Calculated properties

Formula; Symmetry; Case; Functional; Result; lab value
theta-CuGa2; -; neutral antisite copper on the gallium sublattice, 24-atom cell, Cu-rich; r²SCAN; formation energy E_f 0.14 eV; -
In; I4/mmm; -; PET-OMAD-S (machine-learned potential); "elastic constant C11 36.82 GPa; elastic constant C12 44.69 GPa; elastic constant C13 38.23 GPa; elastic constant C33 40.39 GPa; elastic constant C44 10.74 GPa"; C11 = 45.35 GPa (tetragonal, single crystal, 300 K, adiabatic), C12 = 39.5 GPa (single crystal, 293 K), C13 = 40.5 GPa (single crystal, 293 K), C33 = 44.4 GPa (single crystal, 293 K), C44 = 6.5 GPa (single crystal)